First-principles data

Q: What does rev-vdW-DF2 give for the WSSe/WSSe bilayer (AbA BcB, bottom layer Se-W-S, top layer S-W-Se, both read upward) (stacking order: bottom → top, anions: uppercase, applied field: D/ε0 out of plane, positive direction: up, geometry: fixed, step: top vacuum − bottom vacuum, bare field drop: excluded) (remark: not checked against measurements)?
A: The step in electrostatic potential at an applied E-field of 2 V nm⁻¹ is 2103.3 mV.

Task: estimate the optB88-vdW//rev-vdW-DF2 result for the reaction Al(CH3CH(CH2)CH3)2(iPr-amd)* → Al(CH3CH(CH2)CH3)(iPr-amd)* + CH3CH(CH2)CH3* on Al/Co-terminated CoAl(110) (iPr-amd: N,N'-diisopropylacetamidinate) (remark: the same calculation in rev-vdW-DF2 missed its lab check; further bonds break past the saddle).
Answer: ETS − EIS, with the adsorbed reactant as initial state 0.10 eV and ETS relative to the gas-phase reactant -1.35 eV

Q: What does r2SCAN ΔSCF give for Se on Si's site next to interstitial O in diamond cubic Si (Fd-3m) (charge +2, atom: O with 2 Si at 1.60 to 1.64 Å, part of the defect) (remark: such values missed their lab check; one k-point can split like atoms by about 0.3 eV)?
A: The O 1s binding energy minus that of interstitial oxygen in charge state 0 is 0.98 eV, the O 1s initial-state CLS vs. O_i (q = 0) is 0.98 eV and the final-state contribution to the O 1s core-level shift relative to interstitial O in charge state 0 is 0.00 eV.

Q: What does DD-r2SCAN give for the Se_C defect in 4H-SiC (h configuration on the C sublattice, M(q = +2) = 0 μ_B, M(q = +1) = 1 μ_B) (remark: such values missed their lab check)?
A: The E(q = +2, Req of q = +1) − E(q = +2, Req of q = +2) is 0.73 eV, the Huang–Rhys factor S for relaxation in charge state +2 from the geometry of charge state +1 is 14, the ħΩ (charge +2, +2/+1 configuration coordinate) is 50 meV, the ħΩ (charge +1, +2/+1 configuration coordinate) is 44 meV and the 0 K emission peak width (FWHM) for capture of a VBM hole by the +1 charge state is 0.49 eV.

Q: What does PBEsol + Landauer transport give for carbon at the Σ5 [001](210) symmetrical tilt grain boundary in fcc rhodium (interstitial site, solute coverage 6.19 atoms/nm²) (remark: the same calculation in r2SCAN missed its lab check on pure metals' clean boundaries)?
A: The excess specific resistance relative to the clean boundary is 0.251 fΩ m², the AR is 0.569 fΩ m², the mean electron reflection probability is 57.2 % and the area-normalised Landauer conductance, G/A is 1.005 ×10¹⁵ S/m².

Task: estimate the rev-vdW-DF2 result for atomic hydrogen on the bare Ni(100) surface (adsorbate surface density 1.04 × 10¹⁸ m⁻²) (remark: the same calculation in r2SCAN+rVV10 missed its lab check).
Answer: adsorption energy E_ads (negative = exothermic) -2.91 eV and E_ads (vs. ½ H₂) -0.48 eV

Q: What does RPBE//rev-vdW-DF2 give for the reaction Co(CH2CHCH2)* → Co* + CH2CHCH2* on Si-terminated CoSi2(111) precovered with 16.1 Si per nm² (1.12 nm² cell)?
A: The ETS − EIS, with the adsorbed reactant as initial state is 0.96 eV, the Ea,rev (from separately adsorbed products) is 0.49 eV and the ETS(covered) − ETS(clean), both relative to the gas phase is 0.52 eV.

Q: What does ωB97M-V/SMD//B3LYP-D4 give for the transition state in the aqueous cleavage of the In-N bond of InCl2(H2O)-NH2 (a cluster model of InN) by water (3 further explicit waters, in pure water, hydrolysis; at this point: In-N breaks)?
A: The In(central)–N(leaving) Wiberg index is 0.10, the intrinsic atomic orbital partial charge on the central indium atom is 1.33 e and the IAO charge on the leaving N is -0.84 e.

Task: estimate the HSE06 ΔSCF on r2SCAN+rVV10 geometries result for a Hf atom (bonded to 4 Br, and to O of the surface) of intact adsorbed HfBr4 on dried amorphous SiO2, with strained, exposed Si and 1.4 free OH per nm² (coverage 0.69 per nm²) (remark: not checked against measurements; one small patch, and a learned potential made the glass; the surface is metastable, as it has a lower form; at best metastable, as a reacted form is lower; less sure for a transition metal in a compound).
Answer: Hf 4f7/2 chemical shift referenced to the hafnium atom bonded to 4 Br in the free HfBr₄ molecule -0.66 eV

Task: estimate the scalar-relativistic r2SCAN result for an isolated pair of neutral P and Ar atoms (lowest electronic state found, spin-unrestricted).
Answer: N↑ − N↓ at 0.15 Å separation 3, N↑ − N↓ at 0.2 Å separation 1, N↑ − N↓ at 0.25 Å separation 1, N↑ − N↓ at 0.3 Å separation 1, N↑ − N↓ at 0.35 Å separation 1 and N↑ − N↓ at 0.4 Å separation 1

Q: What does RPBE on r2SCAN+rVV10 geometries give for one Sn atom on free-standing monolayer 1H-WSe2 with a vacancy of one W and three of its Se neighbours (cut from the upper face) (remark: not checked against measurements; assumes that the spin changes freely; leaving the opening costs more)?
A: The energy barrier for penetration through the sheet from above, measured from the landing site is 0.55 eV and the bottom-to-top penetration barrier (Eb) from the as-landed adsorbed state is 0.57 eV.

Task: estimate the PBE0-D3(BJ) on r2SCAN+rVV10 geometries result for the reaction P-O + HF → P-F + H-O of one molecule with one P-O bond in P-doped amorphous SiO2 (PSG) with eight Si atoms for every P atom (simulation cell Si₃₂P₄O₇₄) (for one 1.59 Å P–O bond selected for low product energy, attacked P coordinated by 4 O, leaving O by 2 P, P–O–P angle 132°) (remark: the same calculation in r2SCAN+rVV10 missed its lab check on reaction energies; the glass is a bond-switching model).
Answer: net reaction energy E_rxn (reference: molecule in vacuum and empty glass matrix, negative values favorable) -0.57 eV

Task: estimate the r²SCAN result for antipolar orthorhombic (Pbca) ZrO2 with uncompensated vacancies on 1.56% of the O sites (stress-free, Zr32O63 cell) (remark: not checked against measurements).
Answer: minimum pseudocubic lattice parameter 5.046 Å, second-longest pseudocubic lattice parameter 5.090 Å and longest pseudocubic lattice constant 5.270 Å

Q: What does rev-vdW-DF2 give for the reaction CH3NC(CH3)O* + O* → CH3NC(CH2)O* + OH* on Ru(10-11) (remark: this method missed its lab check; the barrier may be too low, as DFT didn't follow the whole path)?
A: The activation energy relative to the separately adsorbed reactants is 1.19 eV.

Task: estimate the r2SCAN+rVV10 result for the reaction Hf(NMe2)4 → HfC8H24N4(H)* (in which the surface's O-H bond parts, with what it took from the surface in brackets; Hf(NMe2)4 = tetrakis(dimethylamido)hafnium) at a full inhibitor layer of bis(dimethylamino)dimethylsilane (bound by SiMe2(NMe2)2 + H* → SiC4H12N* + C2H7N; 1.7 per nm²), less one molecule per cell, on amorphous HfO₂ surface with an OH density of 6.7 nm⁻² (surface cell area 1.19 nm²) (remark: one patch of a glass that a learned potential made; other bonds change too).
Answer: dTS(N–H), reacting atoms 1.29 Å and dTS(O–H), reacting atoms 1.21 Å

Q: What does transition-state theory on HSE06-D3(BJ)//r2SCAN+rVV10 give for the reaction O-H* + hexyne → O-(hexyne·H)* (hexyne = 3-hexyne) on Cu₂O(100) surface bearing 5.6 bridging OH groups per nm², representing the native oxide of copper (1.43 nm² periodic slab, gas held at 10 Pa) (remark: r2SCAN+rVV10 missed its lab check on sticking probabilities; a lower path may exist)?
A: The Arrhenius activation energy referenced to the adsorbed state at 250 °C is 1.93 eV, the common logarithm of the forward reaction rate coefficient (per second, from the adsorbed state) at 250 °C is -7.3, the lg(k_rev/s⁻¹), T = 250 °C is -11.7 and the base-10 logarithm of the reactive sticking coefficient, 250 °C is -16.9.